Relaxed structures from a DFT study of Ti on Co's site at the prismatic ⟨a⟩ edge dislocation in Co (P63/mmc)

They can include metastable forms and reference structures, such as a clean host or a free molecule. Learned potentials proposed many of the starting structures, and made any amorphous part.

The defect in the dipole's cell (Co647Ti, net moment 1068.5 μB), relaxed in RPBE with the first 414 atoms held:
648
Lattice="34.2018 0 0 1.196 26.1624 0 0 0 8.156" pbc="T T T"
Co 23.13 1.136 0.001
Co 25.724 1.114 0.001
Co 20.522 1.218 0.001
Co 28.325 1.156 0.001
Co 30.947 1.248 0.001
Co 17.907 1.325 0.001
Co 15.282 1.448 0.001
Co 33.582 1.363 0.001
Co 2.027 1.491 0.001
Co 4.681 1.609 0.001
Co 12.645 1.569 0.001
Co 7.336 1.68 0.001
Co 10.004 1.654 0.001
Co 21.863 3.33 0.001
Co 24.433 3.286 0.001
Co 27.003 3.29 0.001
Co 29.584 3.343 0.001
Co 19.279 3.416 0.001
Co 32.184 3.433 0.001
Co 0.604 3.548 0.001
Co 16.681 3.523 0.001
Co 14.055 3.643 0.001
Co 3.256 3.677 0.001
Co 5.948 3.788 0.001
Co 8.689 3.794 0.001
Co 11.393 3.764 0.001
Co 20.625 5.539 0.001
Co 23.17 5.476 0.001
Co 25.712 5.454 0
Co 28.258 5.478 0
Co 30.814 5.542 0
Co 18.069 5.632 0.001
Co 33.387 5.639 0
Co 15.489 5.74 0.001
Co 1.791 5.756 0
Co 4.462 5.893 0
Co 12.86 5.859 0.001
Co 7.307 5.96 0.001
Co 10.089 5.976 0.001
Co 16.964 7.889 0.001
Co 34.456 7.896 0.001
Co 14.511 8.026 0.001
Co 2.693 8.055 0.001
Co 12.108 8.194 0.001
Co 5.075 8.252 0.001
Co 7.418 8.374 0.002
Co 9.756 8.363 0.001
Co 1.332 10.203 0.001
Co 15.864 10.191 0.001
Co 13.442 10.341 0.001
Co 3.75 10.373 0.001
Co 6.172 10.517 0.001
Co 11.025 10.488 0.001
Co 8.597 10.565 0.001
Co 2.466 12.515 0.001
Co 14.72 12.501 0.001
Co 4.905 12.645 0.001
Co 12.286 12.629 0.001
Co 7.365 12.718 0.001
Co 9.833 12.71 0.001
Co 3.648 14.791 0.001
Co 13.531 14.785 0.001
Co 6.114 14.875 0.001
Co 8.594 14.902 0.001
Co 11.071 14.87 0.001
Co 2.369 16.935 0.001
Co 14.794 16.94 0.001
Co 4.845 17.024 0.001
Co 12.322 17.026 0.001
Co 7.337 17.072 0.001
Co 9.833 17.072 0.001
Co 1.031 19.062 0.001
Co 16.109 19.079 0.001
Co 3.535 19.158 0.001
Co 6.054 19.223 0.001
Co 8.577 19.248 0.001
Co 11.097 19.229 0.001
Co 13.61 19.169 0.001
Co 2.163 21.256 0.001
Co 4.732 21.344 0.001
Co 14.95 21.284 0.001
Co 7.291 21.399 0.001
Co 9.845 21.406 0.001
Co 12.396 21.365 0.001
Co 18.925 23.246 0.001
Co 32.335 23.191 0.001
Co 34.966 23.315 0.001
Co 3.377 23.429 0.001
Co 16.319 23.366 0.001
Co 5.975 23.517 0.001
Co 11.141 23.542 0.001
Co 13.726 23.47 0.001
Co 8.561 23.56 0.001
Co 30.901 25.236 0.001
Co 20.338 25.301 0.001
Co 17.711 25.425 0.001
Co 33.546 25.354 0.001
Co 1.986 25.481 0.001
Co 15.089 25.548 0.001
Co 4.62 25.599 0.001
Co 12.473 25.646 0.001
Co 7.243 25.683 0.001
Co 9.857 25.705 0.001
Co 21.805 0.52 2.04
Co 24.421 0.459 2.04
Co 27.035 0.479 2.04
Co 19.189 0.621 2.04
Co 29.657 0.562 2.04
Co 16.566 0.744 2.04
Co 32.291 0.679 2.04
Co 0.731 0.806 2.04
Co 3.376 0.924 2.04
Co 13.939 0.867 2.04
Co 6.025 1.021 2.04
Co 8.662 1.047 2.04
Co 11.309 0.97 2.04
Co 23.138 2.623 2.04
Co 25.718 2.604 2.04
Co 28.304 2.644 2.04
Co 20.552 2.698 2.04
Co 30.901 2.732 2.04
Co 17.96 2.802 2.04
Co 33.513 2.845 2.04
Co 15.352 2.922 2.04
Co 1.942 2.969 2.04
Co 12.724 3.042 2.04
Co 4.597 3.087 2.04
Co 10.064 3.137 2.04
Co 7.308 3.195 2.04
Co 21.884 4.802 2.04
Co 24.435 4.759 2.039
Co 26.988 4.764 2.04
Co 29.547 4.817 2.04
Co 19.329 4.884 2.04
Co 32.116 4.905 2.04
Co 0.498 5.011 2.04
Co 16.766 4.986 2.04
Co 3.113 5.12 2.04
Co 14.178 5.092 2.04
Co 5.794 5.2 2.04
Co 8.76 5.176 2.04
Co 11.54 5.184 2.04
Co 18.172 7.089 2.04
Co 33.251 7.098 2.04
Co 1.523 7.213 2.04
Co 15.695 7.195 2.04
Co 3.937 7.349 2.04
Co 13.263 7.314 2.04
Co 10.896 7.438 2.04
Co 6.281 7.463 2.041
Co 8.582 7.479 2.041
Co 17.037 9.339 2.04
Co 34.367 9.346 2.04
Co 2.593 9.495 2.04
Co 14.605 9.47 2.04
Co 12.192 9.616 2.04
Co 5.001 9.655 2.04
Co 9.791 9.741 2.04
Co 7.399 9.761 2.041
Co 1.31 11.644 2.04
Co 15.879 11.634 2.04
Co 3.734 11.798 2.04
Co 13.454 11.774 2.04
Co 6.161 11.919 2.04
Co 11.028 11.897 2.04
Co 8.596 11.958 2.04
Co 14.705 13.942 2.04
Co 2.472 13.952 2.04
Co 4.911 14.076 2.04
Co 7.362 14.142 2.04
Co 9.819 14.136 2.04
Co 12.267 14.062 2.04
Co 3.635 16.233 2.04
Co 13.528 16.227 2.04
Co 6.105 16.314 2.04
Co 8.584 16.34 2.04
Co 11.061 16.309 2.04
Co 2.308 18.386 2.04
Co 14.834 18.39 2.04
Co 4.811 18.475 2.04
Co 7.321 18.523 2.04
Co 9.83 18.522 2.04
Co 12.336 18.475 2.04
Co 16.21 20.536 2.04
Co 35.093 20.521 2.04
Co 3.465 20.619 2.04
Co 13.654 20.628 2.04
Co 6.022 20.685 2.04
Co 8.568 20.71 2.04
Co 11.11 20.689 2.04
Co 17.597 22.646 2.04
Co 33.674 22.612 2.04
Co 2.094 22.727 2.04
Co 4.695 22.818 2.04
Co 12.416 22.836 2.04
Co 14.999 22.752 2.04
Co 7.276 22.873 2.04
Co 9.846 22.879 2.04
Co 18.995 24.721 2.04
Co 32.25 24.669 2.04
Co 16.37 24.843 2.04
Co 34.897 24.797 2.04
Co 3.33 24.912 2.04
Co 5.953 25.005 2.04
Co 8.555 25.049 2.04
Co 11.148 25.03 2.04
Co 13.756 24.95 2.04
Co 23.13 1.136 4.079
Co 25.724 1.114 4.079
Co 20.522 1.218 4.079
Co 28.325 1.156 4.079
Co 30.947 1.248 4.079
Co 17.907 1.325 4.079
Co 15.282 1.448 4.079
Co 33.582 1.363 4.079
Co 2.027 1.491 4.079
Co 4.681 1.609 4.079
Co 12.645 1.569 4.079
Co 7.336 1.68 4.079
Co 10.004 1.654 4.079
Co 21.863 3.33 4.079
Co 24.433 3.286 4.079
Co 27.003 3.29 4.079
Co 29.584 3.343 4.079
Co 19.279 3.416 4.079
Co 32.184 3.433 4.079
Co 0.604 3.548 4.078
Co 16.681 3.523 4.079
Co 14.055 3.643 4.079
Co 3.256 3.677 4.079
Co 5.948 3.788 4.079
Co 8.689 3.794 4.079
Co 11.393 3.764 4.079
Co 20.625 5.539 4.079
Co 23.17 5.476 4.079
Co 25.712 5.454 4.078
Co 28.258 5.478 4.078
Co 30.814 5.542 4.078
Co 18.069 5.632 4.079
Co 33.387 5.639 4.078
Co 15.489 5.74 4.079
Co 1.791 5.756 4.078
Co 4.462 5.893 4.078
Co 12.86 5.859 4.079
Co 7.307 5.96 4.079
Co 10.089 5.976 4.079
Co 16.964 7.889 4.079
Co 34.456 7.897 4.079
Co 14.511 8.026 4.079
Co 2.693 8.055 4.079
Co 12.108 8.194 4.079
Co 5.075 8.252 4.079
Co 7.418 8.374 4.08
Co 9.756 8.363 4.079
Co 1.332 10.203 4.079
Co 15.864 10.191 4.079
Co 13.442 10.341 4.079
Co 3.75 10.373 4.079
Co 6.172 10.517 4.079
Co 11.025 10.488 4.079
Co 8.597 10.565 4.079
Co 2.466 12.515 4.079
Co 14.72 12.501 4.079
Co 4.905 12.645 4.079
Co 12.286 12.629 4.079
Co 7.365 12.718 4.079
Co 9.833 12.71 4.079
Co 3.648 14.791 4.079
Co 13.531 14.785 4.079
Co 6.114 14.875 4.079
Co 8.594 14.902 4.079
Co 11.071 14.87 4.079
Co 2.369 16.935 4.079
Co 14.794 16.94 4.079
Co 4.845 17.024 4.079
Co 12.322 17.026 4.079
Co 7.337 17.072 4.079
Co 9.833 17.072 4.079
Co 1.031 19.062 4.079
Co 16.109 19.079 4.079
Co 3.535 19.158 4.079
Co 6.054 19.223 4.079
Co 8.577 19.248 4.079
Co 11.097 19.229 4.079
Co 13.61 19.169 4.079
Co 2.163 21.256 4.079
Co 4.732 21.344 4.079
Co 14.95 21.284 4.079
Co 7.291 21.399 4.079
Co 9.845 21.406 4.079
Co 12.396 21.365 4.079
Co 18.925 23.246 4.079
Co 32.335 23.191 4.079
Co 34.966 23.315 4.079
Co 3.377 23.429 4.079
Co 16.319 23.366 4.079
Co 5.975 23.517 4.079
Co 11.141 23.542 4.079
Co 13.726 23.47 4.079
Co 8.561 23.56 4.079
Co 30.901 25.236 4.079
Co 20.338 25.301 4.079
Co 17.711 25.425 4.079
Co 33.546 25.354 4.079
Co 1.986 25.481 4.079
Co 15.089 25.548 4.079
Co 4.62 25.599 4.079
Co 12.473 25.646 4.079
Co 7.243 25.683 4.079
Co 9.857 25.705 4.079
Co 21.805 0.52 6.118
Co 24.421 0.459 6.118
Co 27.035 0.479 6.118
Co 19.189 0.621 6.118
Co 29.657 0.562 6.118
Co 16.566 0.744 6.118
Co 32.291 0.679 6.118
Co 0.731 0.806 6.118
Co 3.376 0.924 6.118
Co 13.939 0.867 6.118
Co 6.025 1.021 6.118
Co 8.662 1.047 6.118
Co 11.309 0.97 6.118
Co 23.138 2.623 6.118
Co 25.718 2.604 6.118
Co 28.304 2.644 6.118
Co 20.552 2.698 6.118
Co 30.901 2.732 6.118
Co 17.96 2.802 6.118
Co 33.513 2.845 6.118
Co 15.352 2.922 6.118
Co 1.942 2.969 6.118
Co 12.724 3.042 6.118
Co 4.597 3.087 6.118
Co 10.064 3.137 6.118
Co 7.308 3.195 6.118
Co 21.884 4.802 6.118
Co 24.435 4.759 6.117
Co 26.988 4.764 6.118
Co 29.547 4.817 6.118
Co 19.329 4.884 6.118
Co 32.116 4.905 6.118
Co 0.498 5.011 6.118
Co 16.766 4.986 6.118
Co 3.113 5.12 6.118
Co 14.178 5.092 6.118
Co 5.794 5.2 6.118
Co 8.76 5.176 6.118
Co 11.54 5.184 6.118
Co 18.172 7.089 6.118
Co 33.251 7.098 6.118
Co 1.523 7.213 6.118
Co 15.695 7.195 6.118
Co 3.937 7.349 6.118
Co 13.263 7.314 6.118
Co 10.896 7.438 6.118
Co 6.281 7.463 6.119
Co 8.582 7.479 6.119
Co 17.037 9.339 6.118
Co 34.367 9.346 6.118
Co 2.593 9.495 6.118
Co 14.605 9.47 6.118
Co 12.192 9.616 6.118
Co 5.001 9.655 6.118
Co 9.791 9.741 6.118
Co 7.399 9.761 6.119
Co 1.31 11.644 6.118
Co 15.879 11.634 6.118
Co 3.734 11.798 6.118
Co 13.454 11.774 6.118
Co 6.161 11.919 6.118
Co 11.028 11.897 6.118
Co 8.596 11.958 6.118
Co 14.705 13.942 6.118
Co 2.472 13.952 6.118
Co 4.911 14.076 6.118
Co 7.362 14.142 6.118
Co 9.819 14.136 6.118
Co 12.267 14.062 6.118
Co 3.635 16.233 6.118
Co 13.528 16.227 6.118
Co 6.105 16.314 6.118
Co 8.584 16.34 6.118
Co 11.061 16.309 6.118
Co 2.308 18.386 6.118
Co 14.834 18.39 6.118
Co 4.811 18.475 6.118
Co 7.321 18.523 6.118
Co 9.83 18.522 6.118
Co 12.336 18.475 6.118
Co 16.21 20.536 6.118
Co 35.093 20.521 6.118
Co 3.465 20.619 6.118
Co 13.654 20.628 6.118
Co 6.022 20.685 6.118
Co 8.568 20.71 6.118
Co 11.11 20.689 6.118
Co 17.597 22.646 6.118
Co 33.674 22.612 6.118
Co 2.094 22.727 6.118
Co 4.695 22.818 6.118
Co 12.416 22.836 6.118
Co 14.999 22.752 6.118
Co 7.276 22.873 6.118
Co 9.846 22.879 6.118
Co 18.995 24.721 6.118
Co 32.25 24.669 6.118
Co 16.37 24.843 6.118
Co 34.897 24.797 6.118
Co 3.33 24.912 6.118
Co 5.953 25.005 6.118
Co 8.555 25.049 6.118
Co 11.148 25.03 6.118
Co 13.756 24.95 6.118
Co 24.45 7.637 0
Co 26.961 7.635 0
Co 21.943 7.688 0
Co 29.472 7.683 0
Co 19.447 7.779 0.001
Co 31.974 7.774 0
Co 23.219 9.849 0.001
Co 28.18 9.839 0.001
Co 20.755 9.943 0.001
Co 30.647 9.928 0.001
Co 33.101 10.05 0.001
Co 18.301 10.057 0.001
Co 24.463 12.011 -0.001
Co 26.923 12.002 0
Co 22.02 12.111 0
Co 19.58 12.229 0.001
Co 31.81 12.206 0.001
Co 17.149 12.363 0.001
Co 34.24 12.358 0.001
Co 23.276 14.285 0.022
Co 28.106 14.252 0.021
Co 18.407 14.535 0.001
Co 32.972 14.514 0.001
Co 1.202 14.665 0.001
Co 15.974 14.667 0.001
Co 29.294 16.506 0
Co 22.085 16.562 0.001
Co 19.674 16.701 0
Co 31.698 16.663 0
Co 17.244 16.83 0.001
Co 34.121 16.813 0.001
Co 23.391 18.749 0
Co 25.713 18.676 0.03
Co 30.358 18.81 0
Co 21.019 18.857 0
Co 32.765 18.948 0
Co 18.585 18.974 0.001
Co 22.722 20.995 0.001
Co 28.488 20.974 0
Co 31.165 21.041 0.001
Co 20.094 21.078 0.001
Co 17.511 21.183 0.001
Co 33.782 21.15 0.001
Co 24.206 23.034 0.001
Co 26.958 22.959 0.002
Co 21.546 23.133 0.001
Co 29.682 23.078 0.001
Co 25.615 25.117 0.001
Co 28.249 25.138 0.001
Co 22.966 25.199 0.001
Co 23.181 6.933 2.04
Co 25.704 6.911 2.039
Co 28.228 6.936 2.039
Co 20.669 6.996 2.04
Co 30.748 7.001 2.039
Co 21.955 9.133 2.04
Co 24.446 9.082 2.04
Co 26.946 9.081 2.04
Co 29.442 9.129 2.04
Co 19.487 9.228 2.04
Co 31.915 9.224 2.04
Co 25.688 11.241 2.04
Co 23.205 11.279 2.04
Co 28.175 11.269 2.04
Co 20.751 11.382 2.04
Co 30.638 11.366 2.04
Co 18.31 11.501 2.04
Co 33.082 11.492 2.04
Co 24.429 13.399 2.04
Co 26.94 13.389 2.041
Co 21.991 13.54 2.04
Co 29.386 13.511 2.04
Co 31.822 13.642 2.04
Co 19.561 13.669 2.04
Co 17.135 13.807 2.04
Co 34.247 13.799 2.04
Ti 25.684 15.565 2.042
Co 23.223 15.7 2.041
Co 28.149 15.655 2.04
Co 20.827 15.834 2.04
Co 30.552 15.784 2.04
Co 18.413 15.98 2.04
Co 32.96 15.955 2.04
Co 1.186 16.108 2.04
Co 15.979 16.113 2.04
Co 24.525 17.848 2.041
Co 26.89 17.829 2.042
Co 29.228 17.903 2.04
Co 22.172 17.984 2.04
Co 19.768 18.148 2.04
Co 31.602 18.103 2.04
Co 17.316 18.28 2.04
Co 34.033 18.262 2.04
Co 24.162 20.22 2.04
Co 26.956 20.24 2.039
Co 21.408 20.314 2.04
Co 29.81 20.266 2.04
Co 18.785 20.43 2.04
Co 32.487 20.405 2.04
Co 22.872 22.416 2.04
Co 25.576 22.376 2.04
Co 28.331 22.382 2.04
Co 20.218 22.528 2.04
Co 31.021 22.483 2.04
Co 24.27 24.518 2.04
Co 26.939 24.483 2.04
Co 21.628 24.604 2.04
Co 29.597 24.555 2.04
Co 24.45 7.637 4.079
Co 26.961 7.635 4.079
Co 21.943 7.688 4.079
Co 29.472 7.683 4.079
Co 19.447 7.779 4.079
Co 31.974 7.774 4.079
Co 23.219 9.849 4.079
Co 25.698 9.813 4.081
Co 28.18 9.839 4.079
Co 20.755 9.943 4.079
Co 30.647 9.928 4.079
Co 18.301 10.058 4.079
Co 33.101 10.05 4.079
Co 24.463 12.011 4.08
Co 26.923 12.002 4.08
Co 22.021 12.112 4.08
Co 29.369 12.087 4.08
Co 19.58 12.229 4.078
Co 31.81 12.206 4.078
Co 17.149 12.363 4.079
Co 34.24 12.358 4.079
Co 25.69 14.165 4.133
Co 23.276 14.285 4.058
Co 28.105 14.252 4.059
Co 20.837 14.399 4.081
Co 30.545 14.36 4.081
Co 18.407 14.535 4.079
Co 32.972 14.514 4.079
Co 1.202 14.665 4.079
Co 15.974 14.667 4.079
Co 26.902 16.424 4.125
Co 24.482 16.454 4.126
Co 29.294 16.506 4.079
Co 22.085 16.562 4.08
Co 19.674 16.701 4.08
Co 31.698 16.664 4.079
Co 17.244 16.83 4.08
Co 34.121 16.813 4.08
Co 23.391 18.75 4.082
Co 25.713 18.676 4.053
Co 28.018 18.714 4.082
Co 30.358 18.81 4.08
Co 21.019 18.857 4.08
Co 32.765 18.947 4.079
Co 18.585 18.974 4.079
Co 22.722 20.995 4.079
Co 25.481 20.98 4.083
Co 28.489 20.974 4.08
Co 31.165 21.041 4.079
Co 20.094 21.078 4.079
Co 17.511 21.183 4.079
Co 33.782 21.15 4.079
Co 24.205 23.034 4.079
Co 26.958 22.959 4.079
Co 21.546 23.133 4.079
Co 29.682 23.078 4.08
Co 25.615 25.117 4.079
Co 28.249 25.138 4.079
Co 22.966 25.199 4.079
Co 23.182 6.935 6.118
Co 25.703 6.914 6.117
Co 28.228 6.938 6.117
Co 20.669 6.997 6.118
Co 30.747 7.002 6.117
Co 21.957 9.137 6.118
Co 24.447 9.088 6.118
Co 26.945 9.087 6.118
Co 29.44 9.133 6.118
Co 19.488 9.229 6.118
Co 31.914 9.225 6.118
Co 23.208 11.29 6.118
Co 25.688 11.258 6.118
Co 28.173 11.279 6.118
Co 20.752 11.385 6.118
Co 30.636 11.368 6.118
Co 18.311 11.502 6.118
Co 33.081 11.493 6.118
Co 24.435 13.445 6.119
Co 26.934 13.432 6.119
Co 22 13.544 6.118
Co 29.377 13.516 6.118
Co 31.819 13.642 6.118
Co 19.565 13.669 6.118
Co 17.137 13.807 6.118
Co 34.245 13.799 6.118
Co 25.687 15.603 6.119
Co 28.123 15.64 6.119
Co 23.251 15.68 6.118
Co 20.838 15.832 6.118
Co 30.541 15.783 6.118
Co 18.417 15.98 6.118
Co 32.956 15.954 6.118
Co 1.184 16.108 6.118
Co 15.981 16.112 6.118
Co 24.54 17.835 6.119
Co 26.871 17.813 6.12
Co 29.217 17.899 6.118
Co 22.181 17.978 6.118
Co 19.773 18.146 6.118
Co 31.596 18.102 6.118
Co 17.318 18.28 6.118
Co 34.031 18.262 6.118
Co 24.158 20.208 6.118
Co 26.961 20.221 6.116
Co 21.411 20.311 6.118
Co 29.809 20.262 6.118
Co 18.786 20.429 6.118
Co 32.486 20.404 6.118
Co 22.873 22.415 6.118
Co 25.578 22.375 6.118
Co 28.328 22.38 6.118
Co 20.219 22.526 6.118
Co 31.02 22.482 6.118
Co 24.27 24.516 6.118
Co 26.939 24.482 6.118
Co 21.628 24.603 6.118
Co 29.597 24.554 6.118
Co 25.69 14.165 8.104
Co 26.902 16.423 8.113
Co 24.481 16.454 8.113
Co 25.698 9.813 8.155
Co 29.369 12.086 8.155
Co 20.837 14.399 8.155
Co 30.545 14.36 8.155
Co 28.018 18.714 8.154
Co 25.483 20.98 8.153
